DFT results

In3AlP2As2 in Cm by HSE06@PBE → computed energy gap 1.32 eV
LuGdIn2 in Fm-3m by PBE+U → computed energy gap 0.00 eV
AgAuY2O4 in P-6m2 by PBEsol → compression modulus 121 GPa
Pd3As in I-4 by r2SCAN → atomic volume 15.4 Å³ per atom
Rb4CrPtF12 in R-3m, on the lattice of K4CrPtF12 by HSE06 → magnetic moment per atom 0.11 Bohr magnetons per atom
GeInSbTe4, sheet by LAK (remark: doubtful: it includes the strain energy of another functional's geometry) → E_f -0.09 eV atom⁻¹
ordered Sn0.1Si0.4Ge0.5 in Cm by GFN1-xTB (tight binding) → atomic volume 23.9 Å³ per atom
Mn2Fe3Co3 in Pmm2 by PBE (remark: doubtful) → magnetic moment per atom 0.28 Bohr magnetons per atom